Computed values

Bi₃Ag₅Sr (P2₁/m), non-spin-polarized / r²SCAN / average volume per atom: 25.2 Å3/atom
AlPtBiSe₄ (P4/nmm) / r²SCAN+rVV10 / average volume per atom: 25.1 Å3/atom
EuNb2V2 (P21/c) / r²SCAN / average volume per atom: 21.3 Å3/atom
CrTiO4 (Cc) / r²SCAN+U / average volume per atom: 9.8 Å3/atom